Computed values

Q: What does HSE give for monoclinic In3AsS3 (space group Cm) (biaxial ε∥ = -1.5%, (010) plane)?
A: The cell length a is 13.61 angstrom, the b is 4.105 angstrom, the c-axis lattice parameter is 7.051 angstrom, the D_calc is 4.417 g/cm^3, the nearest-neighbor distance averaged over all atoms is 2.462 angstrom and the shortest bond length from As to its first coordination sphere is 2.581 angstrom.

Task: estimate the MACE-MPA-0 (machine-learned potential) result for trirutile MgTa2O6 (biaxial ε∥ = -4.5%, (001) plane).
Answer: strain energy Es 51.74 meV/atom and average in-plane normal stress (+ tensile, − compressive) -16.39 GPa

Task: estimate the GGA-PBEsol result for rhombohedral Sc5Ga2C3 (space group R-3m).
Answer: calculated bandgap 0.0 eV

Task: estimate the DSH result for C2H8N2 (space group P21/c) (at 1 GPa).
Answer: calculated smallest valence-to-conduction band gap at the same k-point 8.141 eV

Task: estimate the GGA-PBEsol result for monoclinic K4NiPtSe4 (space group Cm) (remark: doubtful).
Answer: harmonic mean of the directional hole effective masses 4.707 mₑ

Task: estimate the DFT-LDA result for orthorhombic Sb4N6O (space group Pnnm).
Answer: calculated bandgap 1.1 eV

Q: What does MS0 give for trigonal Mg3SiS2F6 (space group P-3m1)?
A: The electron band mass is 0.36 mₑ.

Q: What does GGA-PBEsol give for monoclinic CoPt4Ni3Si4 (space group Pm) (biaxial ε∥ = +3%, (001) plane)?
A: The mean atomic volume is 13 Å³/atom.

Task: estimate the GGA-PBEsol result for monoclinic In3Ga3Sb5As (space group Pm).
Answer: mean atomic volume 32 Å³/atom

Task: estimate the TPSS result for tetragonal TiNi4Al5 (space group P4/mmm).
Answer: mean atomic volume 13 Å³/atom

Q: What does Stillinger-Weber (force field) give for tetragonal Zn5STe4 (space group I-4)?
A: The bulk modulus is 70 GPa.

Q: What does GGA-PBEsol give for tetragonal Au2CdSiTe4 (space group I-42m)?
A: The D_calc is 7.183 g/cm^3, the nearest-neighbor distance averaged over all atoms is 2.632 angstrom, the cell length a is 6.284 angstrom, the c-axis lattice parameter is 12.23 angstrom and the average distance from the Au site to its 4 nearest neighbors is 2.695 angstrom.

Task: estimate the HSE06+D3(BJ) result for triclinic C2Cl16Si6 (space group P-1) (under 4.5 GPa) (remark: without LO-TO splitting).
Answer: top zone-centre optical mode 943 cm^-1

Q: What does r²SCAN give for LaYAl2O6 (space group Imm2) (at 12 GPa)?
A: The cell length a is 5.204 angstrom, the b is 7.338 angstrom, the c-axis lattice parameter is 5.237 angstrom, the D_calc is 6.274 g/cm^3, the nearest-neighbor distance averaged over all atoms is 1.950 angstrom and the shortest bond length from La to its first coordination sphere is 2.346 angstrom.

Q: What does r²SCAN give for Ag12Ga3Sn (space group P4/mmm)?
A: The D_calc is 9.663 g/cm^3, the nearest-neighbor distance averaged over all atoms is 2.878 angstrom, the cell length a is 4.111 angstrom, the c-axis lattice parameter is 16.50 angstrom and the average distance from the Ga site to its 12 nearest neighbors is 2.888 angstrom.

Task: estimate the MS-B86bl result for rhombohedral Co3Ni2Cu2 (space group R3m).
Answer: net magnetic moment μ 0.9 μB/atom